Calculated properties

Compound & Symmetry & System & Theory & Remark & Result \\
\hline
C & Fd-3m & interstitial Si, neutral, 2 unpaired electrons & GGA-PBEsol & from a small supercell, whose images affect the defect strongly & d(Si–C) to the closest C atom 1.68 Å; spring constant for stretching between silicon and the closest carbon atom 27.9 eV/Å²; Si–C distance to the 2nd nearest C atom 1.72 Å; Si–C stretching force constant for the 2nd nearest C atom 26.9 eV/Å²; Si–C distance (3rd to 4th nearest C atoms) 1.72 Å; radial force constant per pair for the 3rd to 4th shortest Si–C distances 28.6 eV/Å² \\
a-In–Ga–Zn–O with cation ratio In:Ga:Zn = 1:4:1 & - & O atom (bonded to 1 Ga and 2 Zn; 3.67 Å from the defect) at interstitial H (charge +1; as a hydroxyl; nearest metals Ga at 2.5 Å, In at 2.7 Å, Ga at 2.8 Å, In at 3.1 Å and Ga at 3.2 Å) & r²SCAN & such values missed their lab check; a learned potential made the glass & oxygen-17 quadrupolar coupling C_Q 5.38 MHz; asymmetry parameter of the nuclear quadrupole interaction 0.63 \\
a-In–Ga–Zn–O with cation ratio In:Ga:Zn = 3:1:1 & - & Zn atom (neighbours O at 1.97, 2.00 and 2.00 Å; H at 1.76 Å; nearest metal In at 3.08 Å; 1.76 Å from the defect) at an O vacancy holding two H (charge +2; as one H on metal and a hydroxyl; the missing O was bonded to 1 In and 3 Zn; nearest metals In at 2.0 Å, Zn at 2.1 Å, Zn at 2.3 Å, Zn at 2.8 Å and Zn at 3.1 Å) & HSE06 ΔSCF on r2SCAN geometries & not checked against measurements; a learned potential made the glass; without the cell's charged background, about 0.2 eV higher per unit of positive charge & Zn 2p chemical shift in binding energy, referenced to the average of all Zn sites in the defect-free film 0.61 eV \\
gas-phase electron-impact dissociative ionization BrNO + e⁻ → Br⁺ + NO + 2e⁻ & - & - & r2SCAN-D4//ωB97X-D3(BJ) & not checked against measurements & 0 K thermochemical limit for the reaction 13.33 eV \\
fluorinated wurtzite ZnO(10-10), with 11.9 F per nm² & - & reaction Zn* + 2 F* + 2 CH3OH(g) → Zn vacancy + Zn(OCH3)2(g) + 2 HF(g) at a top Zn atom (originally bonded to 4 F and 1 O), 1.34 nm² cell & rev-vdW-DF2//r2SCAN+rVV10 & r2SCAN+rVV10 missed its lab check on which materials etch; the surface is metastable, as it has a lower form & overall ΔE per removed atom 2.93 eV \\
the reaction CCCHO* → CHCC* + O* on Rh(211) & - & - & harmonic transition-state theory on r2SCAN+rVV10//rev-vdW-DF2 & the same calculation in rev-vdW-DF2 missed its lab check on barriers; the slab's lower magnetic state isn't used & log10 of the forward rate constant in s⁻¹ at 200 °C 1.6; log10 of the forward rate constant in s⁻¹ at 300 °C 3.5; log10 of the forward rate constant in s⁻¹ at 400 °C 4.9; lg(k$_{rev}$/s⁻¹) at 300 °C, site-normalised, unit coverages 1.3 \\
Al2Lu & Fd-3m & randomly placed Al atoms on Lu sites, 5.9 per 100 lattice sites, or 18% of the Lu sites & r2SCAN on PBEsol geometries & - & estimated relative weight of Lu states in the Fermi-level PDOS 75 %; estimated relative weight of Al states in the Fermi-level PDOS 25 % \\
GaN & - & interstitial Ni atom, charge +1, spin 1/2, about Cs symmetry, nucleus: Ga with 4 N at 1.90 to 2.10 Å and 1 Ni at 2.31 Å, 2.31 Å from the atom with the most spin, mean of 2 alike & DD-PBE0 on HSE06 geometries & - & local spin population from Voronoi analysis -0.001 electrons \\
a 3-atom Au cluster on Pt(111) & - & unreacted with the surface & RPBE & the same calculation in r2SCAN+rVV10 missed its lab check & energy of the heaped or upright form less the flat-lying form 0.26 eV \\
amorphous SiCN:H with a hydrogen content of 39 at.% (simulation cell Si$_{36}$N$_{22}$C$_{28}$H$_{54}$) & - & one Kr atom, in the limiting constriction of one cell, whose centre lies 1.09 Å from the nearest atom of the undistorted network, shortest contact 2.51 Å for Kr···H & rev-vdW-DF2 on r2SCAN+rVV10 geometries & not checked against measurements; the glass is a bond-switching model & percolation barrier for permeation through the glass, measured from the free gas 0.92 eV; migration barrier from the lowest-energy site to the highest saddle point on the most favorable path through the glass 1.03 eV \\
gas-phase dissociative electron attachment e⁻ + Si(vinyl)3 → Si(vinyl)2 + C2H3⁻ & - & - & B2GP-PLYP-D3(BJ)//ωB97X-D3(BJ) & not checked against measurements & 0 K thermochemical limit for the reaction 2.35 eV \\
surface decomposition of SiClI* to SiCl* + I* on the Si termination of tetragonal-phase WSi$_{2}$(112) & - & - & rev-vdW-DF2 & not checked against measurements & surface reaction energy ΔE, each adsorbate in its own cell -0.26 eV \\
low-density amorphous structure of InGaZnO$_{4}$ at 5.24 grams per cubic centimetre & - & O atom (bonded to 2 In, 1 Ga and 1 Zn; 3.77 Å from the defect) at interstitial H (charge -1; as H on metal; nearest metals Zn at 1.8 Å, In at 1.9 Å, Zn at 2.7 Å, Ga at 2.7 Å and In at 2.8 Å) & r²SCAN & such values missed their lab check; a learned potential made the glass; usually not the lowest form at this charge; includes a lasting rearrangement of the glass & oxygen-17 quadrupolar coupling C_Q -2.23 MHz; asymmetry parameter of the nuclear quadrupole interaction 0.64 \\
Hf(NEtMe)4 adsorbed on bare β-Mo2N(001) & - & undissociated, 0.69 molecules/nm² & r2SCAN+rVV10 & this method missed its lab check; the surface is metastable, as it has a lower form & adsorption energy (negative if bound) -3.91 eV \\
monoclinic HfO$_{2}$ & - & vacant O site, charge -1, spin 1/2, on the O site with 4 Hf at a mean 2.20 Å, about C1 symmetry, nucleus: Hf with 6 O at 2.09 to 2.21 Å, 3.26 Å from the atom with the most spin & DD-PBE0 on HSE06 geometries & - & local spin population from Voronoi analysis 0.201 electrons \\
the reaction Ta(HN(CH3)2)(N(CH3)2)(NH)* → Ta(N(CH3)2)(NH)* + HN(CH3)2* on N-terminated ε-TaN(10-11) & - & - & harmonic transition-state theory on RPBE//rev-vdW-DF2 & - & log10 of the forward rate constant in s⁻¹ at 200 °C 8.2; log10 of the forward rate constant in s⁻¹ at 300 °C 9.4; log10 of the forward rate constant in s⁻¹ at 400 °C 10.3; lg(k$_{rev}$/s⁻¹) at 300 °C, site-normalised, unit coverages 5.6 \\
unimolecular gas-phase decomposition of Mo(CO)₅(PH₃) to Mo(CO)₄(PH₃) + CO & - & - & ωB97M-V//ωB97X-D3(BJ) & not checked against measurements & bond dissociation energy D_0 1.59 eV \\
Mo self-diffusion in bulk bcc Mo & - & - & GGA-PBEsol & the same calculation in r2SCAN missed its lab check & migration barrier of the Mo vacancy 1.24 eV; migration barrier of the Mo self-interstitial 0.05 eV \\
pristine (111) facet of Cu & - & ordered monolayer of the carboxylic acid C5H10O2 (R-COOH → RCOO* + ½ H2, R = butyl), 3.64 × 10¹⁴ molecules/cm², 1 per cell & rev-vdW-DF2 & this kind of calculation missed its lab check; such changes were mostly too negative & work function shift ΔΦ on coating -0.92 eV \\
Al$_{2}$SiO$_{5}$ (amorphous) & - & reaction Si-O + H2O → Si-OH + H-O of one molecule with one Si-O bond, pre-reaction complex at a representative 1.61 Å Si–O bond, attacked Si coordinated by 4 O, leaving O by 2 Si at 144° to that bond & r2SCAN+rVV10 & a learned potential made the glass; other bonds change too & Bader atomic charge Q of the attacked silicon centre 3.25 e; net atomic charge of the leaving O from Bader analysis -1.64 e; QTAIM charge of the molecule's O atom -1.39 e; Bader effective charge of the H atom that undergoes transfer 0.68 e \\
clean silicon (001) surface with a 2×1 reconstruction & - & reaction BH3(g) → BH2* + H* (dissociative adsorption; BH2 goes to the C atom and H to the Si atom) at the two atoms of one dimer (bare Si and bare C), lateral cell area of 2.36 nm² & rev-vdW-DF2//r2SCAN+rVV10 & not checked against measurements & overall reaction energy, from the separated reactants to the product -2.44 eV \\
reaction intermediate for cleavage of the Si–Ge bond in SiH$_{2}$(GeH$_{3}$)-GeH$_{3}$ (SiGe cluster model) by NH$_{3}$ in aqueous solution & - & 3 further explicit waters, etchant at 1 mol/L, direct path with no adduct; at this point: with the bond broken and a new group on the center & ωB97M-V/SMD//B3LYP-D4 & - & Wiberg bond index of the Si–Ge bond to the leaving group 0.09; central Si atomic charge (IAO) 0.69 e; intrinsic atomic orbital (IAO) charge of the departing germanium -0.26 e; Wiberg bond order (WBO) of the new silicon–nitrogen bond 0.54 \\
polar o-ZrO$_{2}$ co-doped on the cation sublattice with Gd (3.12%) and Nb (3.12%) & - & stress-free, one Zr$_{30}$GdNbO$_{64}$ SQS, most favourable unconstrained ferroelectric reversal path identified in a cell of 32 f.u. & HSE06 on r2SCAN+rVV10 geometries & not checked against measurements & energy barrier for polarization reversal 30.7 meV per formula unit \\
PdSi & Pnma & off-center O on Pd's site & PBEsol + defect scattering theory & not checked against measurements & Tr(Δρ$_{0}$)/(3c) (c → 0) 25.1 μΩ cm per at.% \\